hydroxylated monoclinic HfO2(-111), with 2.3 terminal OH and 2.3 bridging OH per nm², reaction O-H* + AlHMe2 → O-AlMe2* + H2 (first ligand exchange), 1.31 nm² cell; transition-state theory on r²SCAN+rVV10 (remark: this method missed its lab check on barriers); log_10 k(100 °C) for barrier crossing by the adsorbed reactant (k in s⁻¹): 2.7; log_10 k(200 °C) for barrier crossing by the adsorbed reactant (k in s⁻¹): 5.0; log_10 k(300 °C) for barrier crossing by the adsorbed reactant (k in s⁻¹): 6.5; log_10 k(400 °C) for barrier crossing by the adsorbed reactant (k in s⁻¹): 7.6
GaN(0001), with NH2 on three in four of the top Ga atoms and NH3 on the rest, etch step *Ga + *NH2 + HF(g) + NH3(g) → *Ga-F + NH3(g) + NH3(g) (HF turning NH2 into NH3, with NH3 as the proton's relay), 1.05 nm² cell; transition-state theory on ωB97M-V//r²SCAN+rVV10 (remark: not checked against measurements; the polar slab has an unscreened field); log10(k/s⁻¹) from an intermediate at 25 °C: -8.4; log10(k/s⁻¹) from an intermediate at 250 °C: 0.9; log10(k/s⁻¹) from an intermediate at 600 °C: 5.8
F-terminated bixbyite In₂O₃(111) (3.4 F nm⁻²), ligand transfer F* + SiCl2(CH3)2 → Cl* + SiFCl(CH3)2, which hands Cl to a top In atom (originally bonded to 3 O and 3 F), in-plane supercell area: 1.78 nm2; transition-state theory on HSE06-D3(BJ)//r²SCAN+rVV10 (remark: r2SCAN+rVV10 missed its lab check on barriers; the reagent may bind far more strongly at the surface's O); base-10 logarithm of the forward rate constant in s⁻¹ at 150 °C, with the adsorbed state as the initial state: 1.9; base-10 logarithm of the forward rate constant in s⁻¹ at 250 °C, with the adsorbed state as the initial state: 3.7; base-10 logarithm of the forward rate constant in s⁻¹ at 350 °C, with the adsorbed state as the initial state: 4.9
Si(001)-(2×1):H surface, apart from the reacting sites, reaction P(SiH3)3(g) → P(SiH3)2* + SiH3* (dissociative adsorption) at neighbouring atoms of two dimers in one row (bare Si and bare Si), 2.36 nm² simulation cell; transition-state theory on rev-vdW-DF2//r²SCAN+rVV10 (remark: r2SCAN+rVV10 missed its lab check on barriers; a lower path may exist); base-10 logarithm of the rate constant (s⁻¹) at 400 °C, with the adsorbed state as the initial state: 11.8; base-10 logarithm of the rate constant (s⁻¹) at 600 °C, with the adsorbed state as the initial state: 12.0; base-10 logarithm of the rate constant (s⁻¹) at 800 °C, with the adsorbed state as the initial state: 12.1; base-10 logarithm of the rate constant (s⁻¹) at 1000 °C, with the adsorbed state as the initial state: 12.2
hydroxylated monoclinic-phase ZrO₂(001) at 7.5 bridging OH per nm², reaction O-AlMe(OiPr)* + H2O → O-Al(OH)(OiPr)* + CH4 (co-reactant's ligand exchange; following O-H* + AlMe2(OiPr) → O-AlMe(OiPr)* + CH4; the grafted Al is bonded to two O and one OH of the surface), computational cell spanning 1.07 nm^2; transition-state theory on rev-vdW-DF2//r²SCAN+rVV10 (remark: r2SCAN+rVV10 missed its lab check on barriers); log_10 k(400 °C) for barrier crossing by the adsorbed reactant (k in s⁻¹): 6.6
clean w-ZnO(101̄0), reaction InMe3 → InMe2* + Me* (dissociative adsorption), 1.34 nm² simulation cell; transition-state theory on rev-vdW-DF2//r²SCAN+rVV10 (remark: r2SCAN+rVV10 missed its lab check on barriers; a lower path may exist); base-10 logarithm of the rate constant (s⁻¹) at 100 °C, with the adsorbed state as the initial state: 3.6; base-10 logarithm of the rate constant (s⁻¹) at 200 °C, with the adsorbed state as the initial state: 5.4; base-10 logarithm of the rate constant (s⁻¹) at 300 °C, with the adsorbed state as the initial state: 6.5; base-10 logarithm of the rate constant (s⁻¹) at 400 °C, with the adsorbed state as the initial state: 7.3
pristine TiN(100) surface, reaction NH3 → NH2* + H* (dissociative adsorption), 1.16 nm² simulation cell; transition-state theory on RPBE//r²SCAN+rVV10 (remark: r2SCAN+rVV10 missed its lab check on barriers; its electronic state is in doubt); base-10 logarithm of the rate constant (s⁻¹) at 400 °C, with the adsorbed state as the initial state: 4.8
low-cristobalite SiO₂(101) carrying 4.9 single (Q³) SiOH groups per 100 Å², reaction O-Al(iBu)2* + NH3 → O-Al(iBu)(NH2)* + isobutane (co-reactant's ligand exchange; following O-H* + Al(iBu)3 → O-Al(iBu)2* + isobutane; the grafted Al is bonded to one O and one OH of the surface), computational cell spanning 1.63 nm^2; transition-state theory on RPBE//r²SCAN+rVV10 (remark: r2SCAN+rVV10 missed its lab check on barriers; a barrierless path may exist); log_10 k(400 °C) for barrier crossing by the adsorbed reactant (k in s⁻¹): 6.7